Simulation summary

Compound, Symmetry, Theory, Result
Cd1 F6 Mg1 Rb1, C2/m, r2SCAN meta-GGA, mean Bader basin volume (Rb) 26.2 Å³; mean Bader basin volume (Mg) 4.5 Å³; mean Bader basin volume (Cd) 14.1 Å³; mean Bader basin volume (F) 15.1 Å³
C10H14O3Se, P-1, r2SCAN+rVV10, mean Bader basin volume (C) 7.8 Å³; mean Bader basin volume (H) 6.4 Å³; mean Bader basin volume (O) 14.9 Å³; mean Bader basin volume (Se) 29.2 Å³
F14 H2 Mg1 Sb2, Pnma, r2SCAN meta-GGA, mean Bader basin volume (Mg) 4.5 Å³; mean Bader basin volume (Sb) 8.2 Å³; mean Bader basin volume (H) 0.9 Å³; mean Bader basin volume (F) 16.3 Å³
Ag2 Br6 Rh1, P-31m, r2SCAN+rVV10, mean Bader basin volume (Ag) 18.9 Å³; mean Bader basin volume (Rh) 14.4 Å³; mean Bader basin volume (Br) 30.9 Å³
La2 Mg1 Sc1, P4/mmm, r2SCAN meta-GGA, mean Bader basin volume (La) 33.0 Å³; mean Bader basin volume (Sc) 31.4 Å³; mean Bader basin volume (Mg) 26.9 Å³
Fe1 Ir1, Pnma, r2SCAN meta-GGA, mean Bader basin volume (Fe) 9.7 Å³; mean Bader basin volume (Ir) 16.7 Å³
Br8 K6 Yb1, Fm-3m, r2SCAN+rVV10, mean Bader basin volume (K) 22.0 Å³; mean Bader basin volume (Yb) 17.2 Å³; mean Bader basin volume (Br) 44.8 Å³
Au1 Co1 Se4, P2/m, r2SCAN meta-GGA, mean Bader basin volume (Co) 10.7 Å³; mean Bader basin volume (Au) 22.1 Å³; mean Bader basin volume (Se) 23.2 Å³